Within PBEsol (partly with r²SCAN force constants) + T-matrix and Boltzmann transport, the La_C defect in 4H-SiC (space group P63mc, #186) (4H polytype, off-center La on the hexagonal C site, charge state +3, free-carrier scattering neglected, defect concentration 1×10²⁰ cm⁻³, directionally averaged) (remark: the same calculation in r2SCAN missed its lab check on dopants that give free carriers; the defect's scattering is probably a little low; from a small supercell, whose images affect the defect strongly) is found to have a 300 K lattice thermal conductivity with phonon MFPs boundary-limited to 20 nm of 19.9 W/(m·K), a 300 K lattice thermal conductivity with phonon MFPs boundary-limited to 100 nm of 34.9 W/(m·K) and a 300 K lattice thermal conductivity with phonon MFPs boundary-limited to 1000 nm of 48.1 W/(m·K).